Q: What does PBEsol+U give for a neutral O vacancy (site 5 of 5) in Ca2VMnO7 in Cm (33-atom cell)?
A: The net spin magnetic moment per cell is 8 μB and the largest local magnetic moment (spin contribution) is 2.852 μB.